DFT results

## lanthanum manganite (R-3c)
r2SCAN meta-GGA results
largest atomic moment: 3.39 μB
magnetisation: 0.78 T
size of the spin polarisation at Fermi level: 100 %
lead of parallel spins over the best other order: 57 meV per magnetic atom
measured: LaMnO3 (Pnma): ordered moment 3.7 μB (for Mn)